Calculated properties

[r2SCAN] BeAlH5 [P21]: shear modulus = 31 GPa, modulus of elasticity in tension = 70 GPa
[r2SCAN] HgCu4Sm [F-43m, #216]: shear modulus = 47 GPa, modulus of elasticity in tension = 124 GPa
[r2SCAN] RaSiO3 [P-1, #2]: shear modulus = 21 GPa, modulus of elasticity in tension = 58 GPa
[r2SCAN] gamma-Zn11Co2: shear modulus = 56 GPa, modulus of elasticity in tension = 145 GPa
[r²SCAN+U] CoLiAsO4 [Pnma, #62]: shear modulus = 48 GPa, modulus of elasticity in tension = 123 GPa
[r2SCAN] IrTaSi [Pnma, #62]: shear modulus = 139 GPa, modulus of elasticity in tension = 358 GPa
[r²SCAN+U] Zn2Mn3O8 [P63mc]: shear modulus = 69 GPa, modulus of elasticity in tension = 183 GPa
[r2SCAN] CrZrN2 [Pnma]: shear modulus = 168 GPa, modulus of elasticity in tension = 410 GPa